{"compound": "Sc₂Zr₃Zn₂", "space_group": "R3m", "method": "PBEsol", "Hill-averaged shear modulus GH [GPa]": 41.30, "VRH-averaged elastic modulus E [GPa]": 107.2, "single-crystal elastic constant C11 [GPa]": 158.1, "single-crystal elastic constant C12 [GPa]": 57.36, "single-crystal elastic constant C13 [GPa]": 48.87, "single-crystal elastic constant C33 [GPa]": 168.1}
{"compound": "CuCo₂Sn₂", "space_group": "Pmma", "method": "HSE06", "remark": "doubtful", "Hill-averaged shear modulus GH [GPa]": 55.56, "VRH-averaged elastic modulus E [GPa]": 143.0, "Poisson's ratio (Voigt–Reuss–Hill average)": 0.287}
{"compound": "MgNiSi", "space_group": "P4/nmm", "method": "PET-OMat-S (machine-learned potential)", "Hill-averaged shear modulus GH [GPa]": 37.08, "VRH-averaged elastic modulus E [GPa]": 97.62, "single-crystal elastic constant C11 [GPa]": 148.4, "single-crystal elastic constant C12 [GPa]": 35.41, "single-crystal elastic constant C13 [GPa]": 71.18, "single-crystal elastic constant C33 [GPa]": 153.7}
{"compound": "Na₂AgAuTe₂", "space_group": "P6̄m2", "method": "MACE-MPA-0 (machine-learned potential)", "Hill-averaged shear modulus GH [GPa]": 9.12, "VRH-averaged elastic modulus E [GPa]": 24.82, "single-crystal elastic constant C11 [GPa]": 80.80, "single-crystal elastic constant C12 [GPa]": 54.86, "single-crystal elastic constant C13 [GPa]": 13.07, "single-crystal elastic constant C33 [GPa]": 22.44}
{"compound": "BaLaZn₄", "space_group": "P6/mmm", "method": "PET-OMAD-S (machine-learned potential)", "Hill-averaged shear modulus GH [GPa]": 16.72, "VRH-averaged elastic modulus E [GPa]": 44.16, "single-crystal elastic constant C11 [GPa]": 82.05, "single-crystal elastic constant C12 [GPa]": 32.88, "single-crystal elastic constant C13 [GPa]": 21.06, "single-crystal elastic constant C33 [GPa]": 61.76}
{"compound": "ZnAlGaSe₂S₂", "space_group": "P222", "method": "SevenNet-l3i5 (machine-learned potential)", "Hill-averaged shear modulus GH [GPa]": 25.10, "VRH-averaged elastic modulus E [GPa]": 63.79, "energy relative to the composition-weighted average of ZnGa₂Se₂S₂ and ZnAl₂Se₂S₂ in their P4̄2m forms [meV atom⁻¹]": -0.180, "Poisson's ratio (Voigt–Reuss–Hill average)": 0.271, "longitudinal wave speed cL in a polycrystal [km s⁻¹]": 4.487, "S-wave velocity of the polycrystalline material [km s⁻¹]": 2.515}
{"compound": "Ca₁₂Sn₃SiO₄", "space_group": "P4/mmm", "method": "MACE-MPA-0 (machine-learned potential)", "Hill-averaged shear modulus GH [GPa]": 43.86, "VRH-averaged elastic modulus E [GPa]": 105.8, "maximum zone-centre vibrational frequency of the computational cell [cm-1]": 338.5, "Poisson's ratio (Voigt–Reuss–Hill average)": 0.206, "longitudinal wave speed cL in a polycrystal [km s⁻¹]": 5.910, "S-wave velocity of the polycrystalline material [km s⁻¹]": 3.598}
{"compound": "BaHBr₂", "space_group": "Pm", "method": "PBEsol", "Hill-averaged shear modulus GH [GPa]": 6.69, "VRH-averaged elastic modulus E [GPa]": 17.93, "Poisson's ratio (Voigt–Reuss–Hill average)": 0.339, "longitudinal wave speed cL in a polycrystal [km s⁻¹]": 2.548, "S-wave velocity of the polycrystalline material [km s⁻¹]": 1.256, "Debye temperature ΘD from the average sound velocity [K]": 136.4}